First-principles data

formula & symmetry & system & functional & remark & result \\
\hline
amorphous In-Ga oxide (In:Ga = 3:1) & - & Ga atom (neighbours O at 1.81, 1.82, 1.83 and 1.93 Å; nearest metal Ga at 3.05 Å; 2.53 Å from the defect) at interstitial H (charge +1; as a hydroxyl; nearest metals Ga at 2.5 Å, In at 2.7 Å, Ga at 2.9 Å, Ga at 3.2 Å and In at 3.2 Å) & DFT (r2SCAN) & not checked against measurements; a learned potential made the glass; without the cell's charged background, about 0.2 eV higher per unit of positive charge; with the core hole its sign may differ & Ga 1s binding energy shift in the initial-state approximation, relative to the Ga mean in the pristine film 0.11 eV; initial-state chemical shift of the Ga 1s XPS binding energy from the same atom's defect-free value 0.50 eV \\
an isolated pair of neutral H and I atoms & - & lowest electronic state found, relative to the separate atoms & scalar-relativistic MP2 & not checked against measurements & two-body interaction energy at 0.6 Å separation 74.69 eV; two-body interaction energy at 0.7 Å separation 45.11 eV; two-body interaction energy at 0.8 Å separation 26.69 eV; two-body interaction energy at 0.9 Å separation 14.92 eV; two-body interaction energy at 1 Å separation 7.405 eV; two-body interaction energy at 1.1 Å separation 2.672 eV \\
(0001)-oriented β-Si$_3$N$_4$ with 6.0 NH$_2$ and 6.0 NH surface species per nm² & - & band of the symmetric N-H stretch of hydrogen-bonded NH2 bonded to Si (one mode per cell) at the reacting site before the step N-MoF5* + N2H4 → N-MoF4(NHNH2)* + HF (earlier: MoF6 binds at N-H and loses F as HF; one surface proton had also moved), A$_{cell}$ = 1.5 nm² & r²SCAN+rVV10 & such values missed their lab check in r2SCAN+rVV10; rough for a hydrogen-bonded group & anharmonic frequency (Morse estimate) 3328 cm-1 \\
reaction Fe(CO)$_2$(g) + e⁻ → Fe(CO)⁺(g) + CO(g) + 2e⁻ & - & - & ωB97M-V//ωB97X-D3(BJ) & not checked against measurements; unsure, as CCSD(T) disagrees & reaction threshold energy from thermochemistry at 0 K 7.75 eV \\
clean ruthenium (0001) surface & - & tetrakis(dimethylamido)hafnium adsorbed on a full inhibitor layer of diethyl sulfide (bound by Et2S → C2H5S* + C2H5*; 2.5 per nm²), less one molecule per cell,, slab cell with a surface area of 1.57 nm² & transition-state theory on rev-vdW-DF2//r²SCAN+rVV10 & not checked against measurements; with estimated vibrations & activation energy of non-dissociative desorption at 250 °C (Arrhenius) 0.91 eV; log10 of the rate coefficient for molecular desorption in s⁻¹ at 150 °C 8.2; log10 of the rate coefficient for molecular desorption in s⁻¹ at 250 °C 10.3; log10 of the rate coefficient for molecular desorption in s⁻¹ at 350 °C 11.7 \\
gas-phase fragmentation [AlH$_3$(OH$_2$)]⁺ → [AlH$_3$]⁺ + H$_2$O & - & - & ωB97M-V//ωB97X-D3(BJ) & not checked against measurements & ΔE of dissociation at 0 K 2.09 eV \\
gaseous IrF4 & - & 10 Pa in 100 Pa of N2 & unimolecular rate theory on ωB97M(2)//PBE0-D3(BJ) & the same calculation in ωB97M-V missed its lab check on main-group rates & log10(k$_{max}$ / s⁻¹) for total one-step unimolecular decomposition at 100 °C, with k$_{max}$ an upper bound -35.6; log10(k$_{max}$ / s⁻¹) for total one-step unimolecular decomposition at 200 °C, with k$_{max}$ an upper bound -25.0; log10(k$_{max}$ / s⁻¹) for total one-step unimolecular decomposition at 300 °C, with k$_{max}$ an upper bound -18.2; log10(k$_{max}$ / s⁻¹) for total one-step unimolecular decomposition at 400 °C, with k$_{max}$ an upper bound -13.5 \\
gaseous SiCl(OH)⁺ & - & doublet, cation of: chloro(hydroxo)silicon & ωB97X-D3(BJ) & - & Si partial atomic charge (Hirshfeld) 0.79 e; Cl partial atomic charge (Hirshfeld) 0.15 e; Hirshfeld charge of the hydroxo ligand 0.06 e; Hirshfeld ρ$_s$(Si) 0.71; Hirshfeld ρ$_s$(Cl) 0.17; Hirshfeld N$_α$ − N$_β$ for the hydroxo ligand 0.13 \\
gaseous GeH3(tBu) & - & name: (tert-butyl)germane & ωB97M-V//ωB97X-D3(BJ) & not checked against measurements & IP_vert 9.69 eV; adiabatic ionization energy 8.67 eV \\
W & Im-3m & Sn on W's site next to a vacancy of W, in the lowest form on its migration path & DFT (PBEsol) & this method missed its lab check & P$_{min}$, lowest principal value of the elastic dipole tensor P$_{ij}$ (P > 0 for expansion) -9.6 eV; median of the three elastic dipole tensor eigenvalues (positive when the crystal tends to expand) -1.8 eV; maximum eigenvalue of the elastic dipole tensor P$_{ij}$ (positive = expansive) -1.8 eV \\
*Al(CH$_3$CH(CH$_2$)CH$_3$)3 + *CoCl$_2$ → *Al(CH$_3$CH(CH$_2$)CH$_3$)3Cl + *CoCl step over the Al–Co-terminated CoAl (110) facet & - & - & r²SCAN+rVV10//rev-vdW-DF2 & this method puts whole depositions too far uphill; the energy of spin polarization is rev-vdW-DF2's; the program warned about an electronic state; the slab's lower magnetic state isn't used & ΔE$_{rxn}$ (species adsorbed separately) 0.28 eV \\
amorphous In-Ga-Zn oxide (In:Ga:Zn = 1:4:1) & - & O atom (bonded to 1 In and 2 Ga; 3.00 Å from the defect) at interstitial H (charge +1; as a hydroxyl; nearest metals Ga at 2.5 Å, Ga at 2.5 Å, Ga at 2.7 Å, Ga at 2.7 Å and Ga at 2.8 Å) & LAK on r²SCAN geometries & such values missed their lab check; a learned potential made the glass & ¹⁷O C_Q 5.18 MHz \\
Pt adatom on bare AlN(10-10) & - & - & transition-state theory on PBEsol with r²SCAN+rVV10's prefactor & the same calculation in r2SCAN+rVV10 missed its lab check on barriers & jump rate per path in the next-easiest direction after the easiest at 25 °C 6.7e-15 s⁻¹; jump rate per path in the next-easiest direction after the easiest at 100 °C 1.5e-09 s⁻¹; jump rate per path in the next-easiest direction after the easiest at 250 °C 0.0020 s⁻¹; jump rate per path in the next-easiest direction after the easiest at 400 °C 4.8 s⁻¹ \\
borophosphosilicate glass with three B and two P to 14 Si (modelled as Si28B6P4O75) & - & one HF molecule & r²SCAN on r²SCAN+rVV10 geometries & not checked against measurements; the glass is a bond-switching model; for the intact gas, which may also react with the glass & insertion energy at the most favorable site (from the gas phase, negative when bound, median across 5 cells) -0.59 eV \\
Pd$_2$LuSi$_2$ & I4/mmm, tetragonal & (110) surface orientation, in-plane transport direction orthogonal to [1-11], no grain boundaries, purely diffuse surface scattering & r²SCAN + a Boltzmann size-effect model & not checked against measurements; its bulk resistivity comes from a calculation that missed its lab check & square-wire resistivity at 295 K and 5 nm linewidth 45.3 μΩ-cm; square-wire resistivity at 295 K and 10 nm linewidth 31.9 μΩ-cm; square-wire resistivity at 295 K and 20 nm linewidth 25.2 μΩ-cm \\
Ca and Hf co-doped wurtzite AlN (16.7% and 16.7% of cation sites, respectively) & - & (0001)-oriented film at -2% biaxial strain, single Al$_{32}$Ca$_8$Hf$_8$N$_{48}$ special quasirandom structure & DFT (PBEsol) & the same calculation in r2SCAN+rVV10 missed its lab check & optical dielectric constant normal to the c-axis 5.42; high-frequency dielectric constant parallel to the c axis 5.62 \\
hydroxylated monoclinic HfO2(-111), with 2.3 terminal OH and 2.3 bridging OH per nm² & - & reaction Mo(CO)6 → Mo(CO)5* + CO (neutral ligand's displacement), 1.31 nm² cell & r²SCAN+rVV10 & - & TS distance between the Mo and O atoms that become bonded 2.85 angstrom; transition-state interatomic distance of the Mo–C bond broken in the reaction 2.57 angstrom; ν$_i$(TS), lower bound 147 cm-1 \\
gas-phase dissociative ionization e⁻ + iPrOH → OiPr + H⁺ + 2 e⁻ & - & parent molecule: isopropanol & B2GP-PLYP-D3(BJ)//ωB97X-D3(BJ) & this method's mean absolute error is over its lab check's limit & reaction threshold energy from thermochemistry at 0 K 17.98 eV \\
elementary step CH$_3$C(O)CHCCH$_2$* + * → CH$_3$C(O)CHCCH* + H* on Mo(321) & - & - & rev-vdW-DF2 & not checked against measurements & ΔE$_{rxn}$ (species adsorbed separately) -0.86 eV \\
Σ35 (513)[11-2] symmetric tilt grain boundary in fcc Al & - & - & DFT (PBEsol) & not checked against measurements & W$_{sep}$ 1.85 J m⁻² \\
IrAl(110) / TaN(0001) (WC type, Ta-terminated) coincidence interface containing interstitial O & - & area per solute 1.14 nm², supercell with 9:16 surface cells, rotation angle 5.9°, in-plane strains in TaN of -0.4% and -4.2% & RPBE & the same calculation in r2SCAN missed its lab check; an idealized interface, with no sites tried inside the TaN; the conductor would break within itself first & Rice-Wang change in work of separation per solute atom, solute on the TaN fracture surface (negative if embrittling) -3.00 eV \\
first transition state in the aqueous cleavage of the Si-Si bond of Si(SiH3)2(OH)-SiH3 (a cluster model of silicon) by H2F3⁻ & - & 3 further explicit waters, etchant at 1 mol/L, associative path; at this point: Si-F forms and 2 H transfers & B3LYP-D4/C-PCM & - & d(Si–Si) for the bond to the leaving group 2.343 angstrom; abs(ν$_{imag}$) 126 cm-1; silicon–fluorine separation along the forming bond 2.212 angstrom; angle between the incoming and leaving groups at the reaction center 77 deg \\
amorphous SiO2 with 4.1 OH per nm², carrying the product of O-H* + Mo(PhEt)2 → O-Mo(PhEt)(PhEt·H)* & - & reaction Mo(PhEt)(PhEt·H)* + H2 → Mo(PhEt·H)(H2)* + PhEt (with the co-reactant's H-H bond parted), slab cell with a surface area of 1.45 nm² & ωB97M-V//r²SCAN+rVV10 & not checked against measurements; a structure isn't fully relaxed; one patch of a glass that a learned potential made; the precursor's own reaction is doubtful; the slab has a lower form & overall reaction energy, separated reactants to separated products 2.35 eV \\
InGaZnO$_4$ (amorphous, low density, 5.53 g/cm³) & - & O atom (bonded to 1 In, 2 Ga and 1 Zn at 1.85 to 2.60 Å), defect-free quenched configuration #3 & r²SCAN with semicore states & such values missed their lab check; a learned potential made the glass & ¹⁷O C_Q -3.29 MHz \\
rutile TiO$_2$ & - & pseudomorphic (001) layer on IrO$_2$, P42/mnm symmetry & DFT (LDA) & not checked against measurements & computed electronic band gap 1.9 eV \\
gaseous SnClBr2 & - & name: dibromochlorotin & binary-encounter-Bethe (BEB) theory on Hartree-Fock orbitals with an ωB97M-V threshold & not checked against measurements & total electron impact ionisation cross-section at 10 eV 0.0820 Å²; total electron impact ionisation cross-section at 12 eV 0.376 Å²; total electron impact ionisation cross-section at 15 eV 2.55 Å²; total electron impact ionisation cross-section at 20 eV 6.38 Å²; total electron impact ionisation cross-section at 30 eV 10.9 Å²; total electron impact ionisation cross-section at 50 eV 14.0 Å² \\
hydroxylated monoclinic ZrO2(-111), with 4.5 bridging OH per nm² & - & reaction O-[C3H9Si]* + HfCl4 → O-HfCl3* + [C3H9Si]Cl at a full inhibitor layer of (dimethylamino)trimethylsilane (bound by SiMe3(NMe2) + H* → SiC3H9* + C2H7N; 3.0 per nm²), less one molecule per cell,, 1.33 nm² cell, gas at 10 Pa & transition-state theory on ωB97M-V//r²SCAN+rVV10 & not checked against measurements; with estimated vibrations & log10 of the rate constant from the adsorbed state in s⁻¹ at 250 °C -0.5 \\
Os & P6$_3$/mmc, hexagonal & Co diffusing by the vacancy mechanism, replacing osmium, with an osmium-site vacancy as its partner & DFT (r2SCAN) & this method missed its lab check on differences between solutes & activation energy for diffusion including vacancy formation, thermal equilibrium vacancies 5.98 eV; activation energy of diffusion at a fixed vacancy concentration 2.71 eV \\
H$_2$O_ads + O_ads → 2 OH_ads over NbSi$_2$(10-12) with Si termination & - & - & harmonic transition-state theory on rev-vdW-DF2 & this method missed its lab check on barriers; the surface itself rearranges & log₁₀(k$_1$/s⁻¹), forward step, per site with θ = 1 for each adsorbed reactant, T = 200 °C 10.9; log₁₀(k$_1$/s⁻¹), forward step, per site with θ = 1 for each adsorbed reactant, T = 300 °C 10.9; log₁₀(k$_1$/s⁻¹), forward step, per site with θ = 1 for each adsorbed reactant, T = 400 °C 10.9 \\
ordered Hf$_{0.5}$Zr$_{0.5}$O$_2$ & Pc, monoclinic & Sr incorporated on the Hf sublattice, ordered alloy, lowest-energy configuration for each charge state & hybrid DFT (HSE06) & not checked against measurements & formation enthalpy change ΔH$_f$ of the defect (q = -2, E$_F$ = E$_{VBM}$) at -1.5% hydrostatic volumetric strain 309 meV; formation enthalpy change ΔH$_f$ of the defect (q = -2, E$_F$ = E$_{VBM}$) at +1.5% hydrostatic volumetric strain -293 meV; change in defect formation energy at -2% biaxial strain in the (001) plane for charge state -2, with the Fermi level at the VBM 491 meV; change in defect formation energy at +2% biaxial strain in the (001) plane for charge state -2, with the Fermi level at the VBM -471 meV; ΔE$_f$ (q = -2, E$_F$ = E$_{VBM}$) at -1% strain under uniaxial stress along [100] 29 meV; ΔE$_f$ (q = -2, E$_F$ = E$_{VBM}$) at +1% strain under uniaxial stress along [100] -31 meV \\
α-quartz GeO$_2$ & P3$_1$21, trigonal & As incorporated on the O sublattice, Δμ$_i$ = 0 for all elements, relative to the elemental phases & hybrid DFT (HSE06) & an unsure finite-size correction; not checked against measurements & defect formation energy of the +5 charge state for E$_F$ at the valence band edge -5.52 eV \\
clean copper (111) surface & - & reaction Hf(MeCp)2Me(OMe) → Hf(MeCp)2(OMe)* + Me* (Hf(MeCp)2Me(OMe) = methoxo(methyl)bis(methylcyclopentadienyl)hafnium) at a full inhibitor layer of acetic acid (bound by AcOH → C2H3O2* + ½ H2; 6.7 per nm²), in-plane cell area 1.48 nm², pressure of the gas 10 Pa & transition-state theory on r²SCAN+rVV10 & not checked against measurements; a higher saddle may lie on the way; a lower path may exist; a product has no bond to the surface, and might desorb; an unconfirmed saddle; its electronic state is in doubt; the inhibitors move aside, over an unknown barrier; the product can fall back, so it assumes a further step that takes 1 s; with estimated vibrations & log10(net TOF / s⁻¹) at 150 °C, without competing reactions -29.4; log10(net TOF / s⁻¹) at 250 °C, without competing reactions -24.5; log10(net TOF / s⁻¹) at 350 °C, without competing reactions -21.9 \\